- low-density non-crystalline InGaZnO₄ (mass density 4.75 g/cm³), O atom (bonded to 1 In, 1 Ga and 1 Zn; 3.67 Å from the defect) at interstitial H (charge -1; as H on metal; nearest metals Ga at 1.5 Å, Ga at 3.6 Å, Ga at 3.6 Å and Zn at 3.9 Å): LAK on r²SCAN geometries (remark: such values missed their lab check; a learned potential made the glass; usually not the lowest form at this charge) ¹⁷O C_Q 3.27 MHz
- t-phase ZrO₂ (space group P42/nmc), stress-free: HSE06 hybrid DFT shortest axis of the pseudocubic unit cell 5.074 Å, middle pseudocubic lattice parameter 5.074 Å, long-axis lattice parameter of the pseudocubic cell 5.201 Å
- Ru (0001), bare, reaction MoO2Cl2 → MoOCl* + O* + Cl* (in which further bonds part too), 1.01 nm² cell, gas at 10 Pa: transition-state theory on rev-vdW-DF2//r²SCAN+rVV10 (remark: this method missed its lab check on sticking probabilities; a higher saddle may lie on the way; the adsorbed molecule has a nearly broken bond; the saddle may be that of another motion; with estimated vibrations) common logarithm of the forward reaction rate coefficient (per second, from the adsorbed state) at 250 °C 7.6
- bare TiN(100), reaction [C5HF6O2]* + MoO2Cl2 → Cl* + [C5HF6O2]MoO2Cl* at a full inhibitor layer of hexafluoroacetylacetone (enol) (bound by Hhfac → C5HO2F6* + ½ H2; 2.8 per nm²), 1.78 nm² cell: rev-vdW-DF2//r²SCAN+rVV10 (remark: not checked against measurements; its electronic state is in doubt; other bonds change too) reaction energy with the products still adsorbed, referenced to the separated reactants 0.64 eV
- HCOOH* dissociation to HCOO* + H* at the (111) surface of nickel: harmonic transition-state theory on optB88-vdW//rev-vdW-DF2 (remark: the same calculation in rev-vdW-DF2 missed its lab check on barriers) lg(k_fwd/s⁻¹) at 200 °C 10.8, lg(k_fwd/s⁻¹) at 300 °C 11.2, lg(k_fwd/s⁻¹) at 400 °C 11.5, 300 °C reverse rate constant per site at unit coverages, log10(k/s⁻¹) 4.8, log10 of the reactive uptake coefficient per gas-surface collision at T = 300 °C -0.1
- Al₃Sc [Pm3̄m, #221], suspended (111)-oriented film, 1.42 nm in thickness,, 6 atomic layers, 300 K, current along [1-21]: RPBE on rescaled r²SCAN geometries (remark: not checked against measurements) ballistic Landauer conductance per unit width at μ − EF = -0.2 eV 8.53 G₀/nm, ballistic Landauer conductance per unit width at μ − EF = -0.1 eV 7.58 G₀/nm, ballistic Landauer conductance per unit width at μ − EF = +0.1 eV 6.94 G₀/nm, ballistic Landauer conductance per unit width at μ − EF = +0.2 eV 6.48 G₀/nm
- clean Si(001)-(2×1) surface, reaction Si3H8(g) → Si3H7* + H* (dissociative adsorption) at neighbouring atoms of two dimers in one row (bare Si and bare Si), 2.36 nm² cell: rev-vdW-DF2//r²SCAN+rVV10 (remark: not checked against measurements; other bonds change too) energy change on going from the separated reactants to the product -3.50 eV
- a-In–Ga–Zn–O with cation ratio In:Ga:Zn = 2:1:2, O atom (neighbours Ga at 1.90 Å (which has 4 O), Zn at 1.99 Å (4 O), In at 2.23 Å (6 O), In at 2.27 Å (5 O)), defect-free, quenched sample 4, rearranged to a lower form, 1 eV broadening, energy scale calibrated to ZnO's measured peak: r²SCAN with half a core hole (remark: such values missed their lab check; a learned potential made the glass) O K-edge absorption onset at a cross section of 0.25 Mb 532.18 eV, O K-edge absorption centroid position in the 528–548 eV window 538.68 eV, location of the 1st of 2 maxima in the O K-edge absorption cross-section 535.4 eV, energy of the 2nd of 2 peaks in the O K-edge XANES 537.7 eV
- bare Mo(110), ordered monolayer of the carboxylic acid C11H5F17O2 (R-COOH → RCOO* + ½ H2, R = 1H,1H,2H,2H-perfluorodecyl), 2.86 molecules per nm², 1 per cell: BEEF-vdW on rev-vdW-DF2 geometries (remark: this kind of calculation missed its lab check; such changes were mostly too negative; a carboxylate has bent over, and binds through its carbon too) Φ_coated − Φ_uncoated 0.85 eV
- gas-phase dissociation Mg(allyl)2⁺ → Mg(allyl) + allyl⁺: ωB97M-V//ωB97X-D3(BJ) (remark: not checked against measurements) energy of dissociation at 0 K 3.08 eV
- amorphous SiO2 with 4.1 OH per nm², reaction O-H* + HfCp(NMe2)3 → O-Hf(C5H5)(NMe2)2* + HNMe2 (HfCp(NMe2)3 = (cyclopentadienyl)tris(dimethylamido)hafnium) at a full inhibitor layer of butylphosphonic acid (bound by BuPO3H2 + OH* → PC4H10O3* + H2O; 3.4 per nm²), less one molecule per cell,, 1.45 nm² cell: ωB97M-V//r²SCAN+rVV10 (remark: not checked against measurements; a spectator ligand has slipped on or left its metal; one patch of a glass that a learned potential made; the slab has a lower form) saddle-point energy relative to the isolated reactants -0.11 eV, ETS − EIS, with the adsorbed state as initial state (IS) 1.09 eV, ΔE‡ shift of the TS level by the inhibitor (inhibited − uninhibited, best site on each) 1.60 eV, reaction energy with the products still adsorbed, referenced to the separated reactants -0.55 eV, E(separated products) − E(separated reactants) -0.43 eV
- gaseous Mo(EtCp), name: (ethylcyclopentadienyl)molybdenum: binary-encounter-Bethe (BEB) theory on Hartree-Fock orbitals with an ωB97M-V threshold (remark: not checked against measurements; Hartree-Fock's electronic state may differ from DFT's) maximum total EI cross section 21.6 Å², position of the maximum in the electron ionisation cross-section 70 eV
- cyclo[CH2CH2CH2CH2CH2CH2CH2CH] adsorbed on Cu(111): r²SCAN+rVV10//rev-vdW-DF2 (remark: the same calculation in rev-vdW-DF2 missed its lab check) formation energy relative to CH₄(g) and H₂(g) 6.62 eV
- gas-phase ion-pair formation e⁻ + Ru(CO)2(PMe3) → Ru(CO)2⁻ + PMe3⁺ + e⁻: ωB97M-V//ωB97X-D3(BJ) (remark: not checked against measurements) 0 K thermochemical threshold energy 8.44 eV
- [Si(C₆H₅O₇)(OH)₃]²⁻(aq), trigonal bipyramidal, singlet, ligand bound by 1 alcohol O and 1 carboxyl O, protonated at carboxyl O; ligand, in any protonation state: citrate: B3LYP-D4/C-PCM with no outer waters bond length from Si to the ligand's alcohol O 1.701 Å, r(Si–O_carboxyl) 1.968 Å, length of the shortest Si–OH bond 1.660 Å, max. silicon–hydroxide bond length r(Si–OH) 1.704 Å
- ordered Ga₀.₁₂₅Al₀.₈₇₅N [Cm, #8], Ru interstitial, an ordered alloy: G0W0@r²SCAN + r²SCAN relaxation energies (remark: a lower state may be missing; less sure for a partly filled d or f shell; an unsure finite-size correction; the host's gap may be too narrow; not converged with the cell's size; not checked against measurements) (3+/2+) level relative to the valence band maximum 0.91 eV
- an isolated pair of neutral Br and Tc atoms, lowest electronic state found, spin-unrestricted: scalar-relativistic r²SCAN ⟨S²⟩ at 1.3 Å 0.00, ⟨S²⟩ at 1.4 Å 0.00, ⟨S²⟩ at 1.5 Å 2.01, ⟨S²⟩ at 1.6 Å 6.02, ⟨S²⟩ at 1.8 Å 6.03, ⟨S²⟩ at 2 Å 6.02
- the bcc W(110) / 7 H atoms per nm² / bcc W(110) junction, listed from the bottom up, close-packed rows parallel: LAK + Landauer transport (remark: the same calculation in r2SCAN missed its lab check on sharp joins of pure metals; an idealized interface) specific resistance 0.587 fΩ m², mean electron reflection probability 29.1 %, specific Landauer conductance (per unit area) 0.4955 ×10¹⁵ S/m²
- wurtzite GaN, O atom occupying a N lattice site paired with a native N interstitial, in its lowest form at each charge: r2SCAN meta-GGA (remark: not checked against measurements) P_min (q = 0), lowest principal value of the elastic dipole tensor Pij (P > 0 for expansion) 6.9 eV, second-largest principal component of the elastic dipole tensor for charge state 0 (positive if the defect expands the lattice) 12.4 eV, elastic dipole tensor, max. principal value (q = 0, > 0 for expansion) 19.3 eV
- the gas-phase dissociative electron attachment e⁻ + AlH(NMe2)2 → Al(NMe2)2⁻ + H: CCSD(T)//ωB97X-D3(BJ) (remark: not checked against measurements) 0 K thermochemical threshold energy 2.49 eV
- amorphous In-Ga oxide (In:Ga = 1:5), metal with a share of the trapped electrons at an O vacancy (charge 0): r²SCAN ΔSCF (remark: not checked against measurements; a learned potential made the glass) mean In 3d core-level binding-energy shift over 4 In sites (relative to the In mean in the defect-free film) -0.40 eV, lower end of the range of In 3d binding-energy shifts ΔEb at 4 In sites (zero at the In mean of the film without defects) -0.68 eV, In 3d core-level shift (CLS) from the mean In 3d BE of the defect-free film, maximum across the 4 sites that are In -0.05 eV, 1σ width of the In 3d core-level shift (CLS) distribution for the 4 sites where that species is In 0.26 eV
- gas-phase reaction AsH2(NEt2) → AsH + HNEt2: ωB97M-V//PBE0-D3(BJ) (remark: not checked against measurements) enthalpy change of the reaction at 298 K 115.3 kJ mol⁻¹, Gibbs free energy of reaction at 298 K and 1 bar 70 kJ mol⁻¹, Gibbs free energy of reaction at 500 K and 1 bar 39 kJ mol⁻¹, Gibbs free energy of reaction at 700 K and 1 bar 8 kJ mol⁻¹
- interstitial H in amorphous Ga-Zn oxide (Ga:Zn = 1:1), charge -1, with H bonded to Zn at 1.69 Å, Zn at 1.71 Å, and 2.50 Å from the nearest O: r2SCAN meta-GGA (remark: a learned potential made the glass; this method's wavenumbers just missed their lab check) ω_max of H (harmonic) 1336 cm⁻¹, Bader charge on H -0.41 e
- bare NiSi(010), in the setting Pnma, whose b is the shortest axis, surface Ni atom (bonded to H and 5 Si, and to Si of the adsorbate; 0.2 Å above the adsorbate-free surface's top heavy atom) beside intact adsorbed SiH4, coverage 0.89 per nm²: r²SCAN on r²SCAN+rVV10 geometries (remark: the thin slab distorts; the surface is metastable, as it has a lower form; at best metastable, as a reacted form is lower) Bader charge on Ni in the ground state -0.21 e, final-state partial charge on Ni from Bader analysis, including the charge of the core hole 0.11 e
- bare InP(110), C atom (bonded to 3 H and C; one of 2 alike) of intact adsorbed acetylacetone (enol), coverage 0.68 per nm²: r²SCAN ΔSCF on r²SCAN+rVV10 geometries (remark: not checked against measurements) ΔBE(C 1s) vs. C bonded to 3 H and C in Hacac(g) (heavy neighbor at 1.50 Å) -0.43 eV, initial-state part of the C 1s shift (relative to C bonded to 3 H and C in gaseous Hacac, 1.50 Å from its heavy neighbour) 1.05 eV, final-state (screening) part of the C 1s shift (relative to C bonded to 3 H and C in gaseous Hacac, 1.50 Å from its heavy neighbour) -1.48 eV
- hydroxylated wurtzite ZnO(0001), with 5.6 bridging OH per nm², C atom (bonded to 3 H and O) of intact adsorbed MeOH, coverage 0.92 per nm²: PBEsol ΔSCF on r²SCAN+rVV10 geometries (remark: not checked against measurements; the slab has an unscreened polarization field; a bond of the surface opens) BE(C 1s) − BE(1s of C bonded to 3 H and O in gaseous MeOH) -2.36 eV
- YNiAl₃ [Pnma, #62], r2SCAN structure, axes b < a < c: HSE06 + Boltzmann transport with a constant mean free path (remark: the same calculation in r2SCAN missed its lab check; so anisotropic that a polycrystal's value can lie far from the mean) 295 K Hall concentration (unsigned, from the mean Hall coefficient) 2.15 ×10²² cm⁻³, Hall mobility per nanometre of carrier mean free path (T = 295 K) 1.51 cm2/V·s
- one Mo atom on free-standing monolayer 1H-MoS2 with Re in place of one Mo, at the transition state for passing through: r²SCAN+rVV10 magnitude of z relative to the sheet midplane 0.14 Å, Bader charge on the Mo atom 1.15 e, Hirshfeld atomic spin moment, Mo 0.01 μ_B, spin moment of the whole cell (N↑ − N↓) 1 μ_B, minimum Mo–S separation 2.37 Å, shortest Mo-Mo separation 2.46 Å
- gas-phase reaction TaCl4(NHiPr) → TaHCl4 + HN=CMe2: CCSD(T)//PBE0-D3(BJ) (remark: not checked against measurements) enthalpy change of the reaction at 298 K 200.5 kJ mol⁻¹
- TiO₂ with a rutile-type crystal structure, (110) film clamped to the lattice of RuO2, space group Cmm2: r²SCAN+rVV10 (remark: not checked against measurements) mean distance between titanium and its coordinating neighbours 1.944 Å, minimum first-shell bond length R_min of Ti 1.873 Å, effective coordination number (ECN) of titanium 5.5, Δr_max(Ti) from the ideal site 0.17 Å, Δr_max(O) from the ideal site 0.01 Å
- wurtzite-structure Al₀.₇₅Sc₀.₂₅N with 6.25% cation-site occupancy by zirconium and 2.08% charge-compensating metal-site vacancies, (0001) film at 0% biaxial strain, one quasi-random Al32Sc12Zr3N48 cell: r2SCAN meta-GGA (remark: not checked against measurements) ε⊥^S (static, E ⊥ c) 9.68, ε33^S (static) 15.19
- amorphous In-Ga-Zn oxide (In:Ga:Zn = 1:3:6), O atom (neighbours Ga at 1.80 Å (which has 4 O), Ga at 1.85 Å (4 O), Zn at 2.06 Å (4 O); 3.22 Å from the defect) at an O vacancy (charge +2; the missing O was bonded to 2 Ga and 1 Zn; nearest metals Ga at 1.8 Å, Zn at 2.0 Å, Ga at 2.7 Å, Zn at 3.0 Å and Zn at 3.5 Å): r²SCAN with half a core hole (remark: such values missed their lab check; a learned potential made the glass; includes a lasting rearrangement of the glass) change in oxygen K-edge X-ray absorption onset energy from that of the same atom without the defect -0.67 eV, O K-edge absorption centroid shift relative to the same atom without the defect -0.14 eV